DFT results

DFT-PBEsol run on Sr-Ag-Al compound SrAg2Al3 in P6/mmm, point defect Cu_Ag, 1/12 substitution finished: energy of substitution = 0.11 eV
AM05 run on Zr4Ta2C5 (zirconium tantalum carbide) in C2/m finished: density of states within about 0.4 eV of the Fermi energy = 0.290 states/eV per atom
hybrid DFT (HSE06) run on Cs2GeCl5Br in I4mm finished: lattice parameter a = 7.537 angstrom, unit cell dimension c = 10.48 angstrom, crystallographic density D_x = 3.323 g/cc, average distance from each atom to its closest neighbor = 2.646 angstrom, closest atom–atom distance = 2.297 angstrom
DFT (LDA) run on CsRbZn2P2 (cesium rubidium zinc phosphide) in P-3m1, (11-20) face, film 8.1 angstroms in thickness finished: CBM depth below vacuum = 2.29 eV
DFT (LDA) run on Sc5InN6 (scandium indium nitride) in Pmmm, neutral point defect v_Sc (site 2 of 3), supercell of 48 atoms (remark: doubtful: the moment doesn't fit the electron count, so bands are partly filled on this k-mesh) finished: computed largest eigenvalue gap in the neighborhood of the Fermi level = 0.601 eV, computed highest occupied to lowest unoccupied eigenvalue gap = 0.000 eV
DFT-PBEsol run on Cs2ZrO3 (caesium zirconate) in Cmcm, neutral point defect v_O (3-fold site), 36 atoms per supercell, pure elements as reference finished: formation energy = 5.68 eV
hybrid DFT (HSE06) run on Zn2SeTe in I-42d finished: computed direct gap E_g,dir = 2.131 eV; vs experimental value: ZnSe0.5Te0.5 (alloy, F-43m): band gap = 2.3 eV
DFT (r2SCAN) run on Y10Sn3As3 (yttrium tin arsenide) in P-62m, neutral point defect Sn_As, supercell of 32 atoms finished: average outward displacement of the defect's nearest neighbors = 0.033 angstrom, maximum displacement of a host atom from its unrelaxed position = 0.080 angstrom